Formula & Symmetry & Method & Remark & top zone-centre optical mode [cm^-1] \\
\hline
Ti2CrIr2NiGa2 & #115 & PET-OMat-S (machine-learned potential) & without LO-TO splitting & 270 \\
ZrNi2In3 & #191 & PET-OMat-S (machine-learned potential) & without LO-TO splitting & 274 \\